| formula | space group | functional | result |
|---|---|---|---|
| Hf₂B₃ | Cmcm | r2SCAN | average volume of hafnium atoms by Bader partitioning 12.7 Å³; average volume of boron atoms by Bader partitioning 10.0 Å³ |
| VCr₂Ga | P4₂/mmc | r2SCAN | average volume of vanadium atoms by Bader partitioning 12.0 Å³; average volume of chromium atoms by Bader partitioning 12.8 Å³; average volume of gallium atoms by Bader partitioning 16.5 Å³ |
| MgV₆O₅F₁₉ | P1 | r2SCAN+U+rVV10 | average volume of magnesium atoms by Bader partitioning 4.5 Å³; average volume of vanadium atoms by Bader partitioning 6.5 Å³; average volume of oxygen atoms by Bader partitioning 14.0 Å³; average volume of fluorine atoms by Bader partitioning 13.6 Å³ |
| Ag₆InGa₈ | R-3 | r2SCAN | average volume of silver atoms by Bader partitioning 19.0 Å³; average volume of indium atoms by Bader partitioning 21.7 Å³; average volume of gallium atoms by Bader partitioning 17.4 Å³ |
| CaPt5Ge2 | Immm | r2SCAN | average volume of calcium atoms by Bader partitioning 13.3 Å³; average volume of platinum atoms by Bader partitioning 19.7 Å³; average volume of germanium atoms by Bader partitioning 13.1 Å³ |
| Y₆As₅Se | C2/m | r2SCAN | average volume of yttrium atoms by Bader partitioning 15.6 Å³; average volume of arsenic atoms by Bader partitioning 33.7 Å³; average volume of selenium atoms by Bader partitioning 32.4 Å³ |
| TaPd₂Au₆ | C2/m | r2SCAN | average volume of tantalum atoms by Bader partitioning 12.8 Å³; average volume of palladium atoms by Bader partitioning 15.7 Å³; average volume of gold atoms by Bader partitioning 17.9 Å³ |
| Ba₂ZnAl₄Si₃ | P-4m2 | r2SCAN | average volume of barium atoms by Bader partitioning 25.5 Å³; average volume of zinc atoms by Bader partitioning 22.3 Å³; average volume of aluminum atoms by Bader partitioning 12.5 Å³; average volume of silicon atoms by Bader partitioning 31.7 Å³ |
| RbCuH₂F₈ | C2/m | r2SCAN | average volume of rubidium atoms by Bader partitioning 26.4 Å³; average volume of copper atoms by Bader partitioning 5.8 Å³; average volume of hydrogen atoms by Bader partitioning 1.0 Å³; average volume of fluorine atoms by Bader partitioning 15.4 Å³ |
| WCrB₂ | Amm2 | r2SCAN | average volume of tungsten atoms by Bader partitioning 13.0 Å³; average volume of chromium atoms by Bader partitioning 8.8 Å³; average volume of boron atoms by Bader partitioning 8.1 Å³ |
| Zr₄GaC₂Sb | P-6m2 | r2SCAN | average volume of zirconium atoms by Bader partitioning 14.0 Å³; average volume of gallium atoms by Bader partitioning 25.7 Å³; average volume of carbon atoms by Bader partitioning 15.0 Å³; average volume of antimony atoms by Bader partitioning 28.2 Å³ |
| Hf₃Rh₂PdGaAl₂ | Amm2 | r2SCAN | average volume of hafnium atoms by Bader partitioning 13.9 Å³; average volume of rhodium atoms by Bader partitioning 24.4 Å³; average volume of palladium atoms by Bader partitioning 25.1 Å³; average volume of gallium atoms by Bader partitioning 16.3 Å³; average volume of aluminum atoms by Bader partitioning 9.9 Å³ |
| Yb₂Au₃In₅ | Cmc2₁ | r2SCAN | average volume of ytterbium atoms by Bader partitioning 17.5 Å³; average volume of gold atoms by Bader partitioning 27.2 Å³; average volume of indium atoms by Bader partitioning 22.4 Å³ |
| PdPuCl₆ | C2/m | r2SCAN+rVV10 | average volume of palladium atoms by Bader partitioning 16.5 Å³; average volume of plutonium atoms by Bader partitioning 18.6 Å³; average volume of chlorine atoms by Bader partitioning 29.5 Å³ |
| Cu4TiSe4 | I-42m | r2SCAN | average volume of copper atoms by Bader partitioning 14.9 Å³; average volume of titanium atoms by Bader partitioning 10.2 Å³; average volume of selenium atoms by Bader partitioning 26.9 Å³ |
| CuMn2V3(PO4)6 | P1 | r2SCAN+U | average volume of copper atoms by Bader partitioning 8.6 Å³; average volume of manganese atoms by Bader partitioning 11.4 Å³; average volume of vanadium atoms by Bader partitioning 6.8 Å³; average volume of phosphorus atoms by Bader partitioning 2.8 Å³; average volume of oxygen atoms by Bader partitioning 15.1 Å³ |
| Nb₅Mo₃ | P4/mmm | r2SCAN | average volume of niobium atoms by Bader partitioning 16.1 Å³; average volume of molybdenum atoms by Bader partitioning 18.5 Å³ |
| LaRhCuAl₂ | P4/nmm | r2SCAN | average volume of lanthanum atoms by Bader partitioning 21.8 Å³; average volume of rhodium atoms by Bader partitioning 24.8 Å³; average volume of copper atoms by Bader partitioning 25.0 Å³; average volume of aluminum atoms by Bader partitioning 10.9 Å³ |
| LaCo₂Ge₂ | I4/mmm | r2SCAN | average volume of lanthanum atoms by Bader partitioning 20.9 Å³; average volume of cobalt atoms by Bader partitioning 14.0 Å³; average volume of germanium atoms by Bader partitioning 18.8 Å³ |
| NaLi₂BeF₆ | C2/c | r2SCAN | average volume of sodium atoms by Bader partitioning 8.8 Å³; average volume of lithium atoms by Bader partitioning 3.0 Å³; average volume of beryllium atoms by Bader partitioning 1.3 Å³; average volume of fluorine atoms by Bader partitioning 16.7 Å³ |
| Nb₂VSi₂ | P4/mbm | r2SCAN | average volume of niobium atoms by Bader partitioning 14.9 Å³; average volume of vanadium atoms by Bader partitioning 12.2 Å³; average volume of silicon atoms by Bader partitioning 16.6 Å³ |
| CoHPO₄·H₂O | R-3 | r2SCAN+U | average volume of cobalt atoms by Bader partitioning 9.4 Å³; average volume of hydrogen atoms by Bader partitioning 1.7 Å³; average volume of phosphorus atoms by Bader partitioning 2.8 Å³; average volume of oxygen atoms by Bader partitioning 15.0 Å³ |
| spinel CuRh2S4 | Fd-3m | r2SCAN | average volume of copper atoms by Bader partitioning 13.8 Å³; average volume of rhodium atoms by Bader partitioning 13.6 Å³; average volume of sulfur atoms by Bader partitioning 19.2 Å³ |
| SrCaAuSb | F-43m | r2SCAN+rVV10 | average volume of strontium atoms by Bader partitioning 19.0 Å³; average volume of calcium atoms by Bader partitioning 15.1 Å³; average volume of gold atoms by Bader partitioning 35.0 Å³; average volume of antimony atoms by Bader partitioning 42.7 Å³ |